Computed values

| crystal | symmetry | system | theory | remark | ⁹¹Zr anisotropic hyperfine coupling constant b (A∥ = a + 2b) [MHz] |
|---|---|---|---|---|---|
| monoclinic zirconium(IV) oxide | No. 14 | C interstitial, charge +1, spin 1/2, about C1 symmetry, nucleus: Zr with 7 O at 2.08 to 2.24 Å and 1 C at 2.39 Å, 2.39 Å from the atom with the most spin | r2SCAN on HSE06 geometries | this charge is never the stable one; the isotropic part lacks core polarization; in a test radical the isotropic part was over 25% off the all-electron value | -5.61 |